## 2×1-reconstructed Ge(001), otherwise H-terminated, reaction SiH2Cl2(g) → SiH2Cl* + Cl* (dissociative adsorption; SiH2Cl goes to the Ge atom and Cl to the B atom) at the two atoms of one dimer (bare Ge and bare B), 2.56 nm² cell
r²SCAN+rVV10 results
remark: its electronic state is in doubt
r(Si-Ge), bond formed, in the product geometry: 2.37 Å
r(Cl-B), bond formed, in the product geometry: 1.84 Å

## clean (001) surface of germanium with 2×1 periodicity, reaction SiH2Br2(g) → SiH2Br* + Br* (dissociative adsorption; the two halves go to facing atoms of two dimer rows) at whichever two nearby dimer atoms give the lowest path (bare Ge and bare Ge), 2.56 nm² cell
r²SCAN+rVV10 results
r(Si-Ge), bond formed, in the product geometry: 2.39 Å
r(Br-Ge), bond formed, in the product geometry: 2.38 Å